{"compound": "fcc scandium", "method": "DFT (PBEsol)", "DOS near EF (about ±0.4 eV) [states/eV per atom]": 1.914}
{"compound": "NiAgCu2Al2", "space_group": "P4mm", "system": "2 + 2 superlattice", "method": "DFT (PBE)", "DOS near EF (about ±0.4 eV) [states/eV per atom]": 0.332}
{"compound": "Fe2Pt3PdNi2", "space_group": "Pmm2, No. 25", "method": "DFT (PBEsol)", "DOS near EF (about ±0.4 eV) [states/eV per atom]": 0.938, "spin polarisation near the Fermi level [%]": -47.01, "largest single-site spin moment (m_max) [μ_B]": 3.222}
{"compound": "HfZrTi2Si4", "space_group": "P-1, No. 2", "system": "2 + 2 superlattice", "method": "DFT (PBE)", "DOS near EF (about ±0.4 eV) [states/eV per atom]": 0.366}
{"compound": "Ti2Mo2CN3", "space_group": "P3m1, No. 156", "method": "r2SCAN meta-GGA", "remark": "doubtful", "DOS near EF (about ±0.4 eV) [states/eV per atom]": 0.409, "spin polarisation near the Fermi level [%]": -21.85, "largest single-site spin moment (m_max) [μ_B]": 0.565}
{"compound": "Mn2S2TeSe", "space_group": "P2/m", "system": "2 + 2 superlattice", "method": "DFT-LDA", "DOS near EF (about ±0.4 eV) [states/eV per atom]": 0.567, "spin polarisation near the Fermi level [%]": -25.31, "largest single-site spin moment (m_max) [μ_B]": 2.669}
{"compound": "Au3CuSn2Sb2", "space_group": "P2/m, No. 10", "system": "1 + 1 superlattice", "method": "DFT (PBEsol)", "DOS near EF (about ±0.4 eV) [states/eV per atom]": 0.393}
{"compound": "4H-elemental silver", "method": "MS2", "DOS near EF (about ±0.4 eV) [states/eV per atom]": 0.275}